Calculated properties

Compound, Case, Functional, Remark, Result
amorphous In-Zn oxide (In:Zn = 1:2), "In atom (bonded to 5 O; 2.68 Å from the defect) (the higher in shift of 2 such) at interstitial H (charge -1; as a hydroxyl; nearest metals Zn at 2.5 Å, Zn at 2.6 Å, Zn at 2.6 Å, In at 2.7 Å and In at 2.7 Å)", r²SCAN, "not checked against measurements; a learned potential made the glass; it may ionize in a larger cell; metals trap two of the electrons, and in HSE06 such forms are almost never as stable as charge +1; includes a lasting rearrangement of the glass; without the cell's charged background, about 0.2 eV higher per unit of positive charge; with the core hole its sign may differ", "In 1s binding energy shift in the initial-state approximation, relative to the In mean in the pristine film 0.62 eV; defect-induced initial-state shift in the In 1s binding energy of the same atom 0.12 eV"
"non-crystalline Si3N4 with NH2 and NH, rearranged, then with added HF at an areal density of 1.7 nm⁻²", "recoil ejection of Si(NH2)2 from the surface, kick along the outward normal to the group Si(NH2)2 as a whole, which has 2 Si-N bonds to the surface and whose Si lies 1.98 Å below the highest atom, 1.16 nm² cell at 0 K", r²SCAN, a learned potential made the glass, mean Si-N bond length between it and the substrate before the kick 1.73 Å; pre-kick mean Si-N bond length in the group 1.71 Å; pre-kick mean N-H bond length in the group 1.01 Å; Q_Bader(group) before recoil 1.60 e; pre-recoil Bader charge Q_B of the Si that receives the kick 3.10 e; mean partial charge from Bader analysis on the nitrogen attached to it before momentum transfer -2.15 e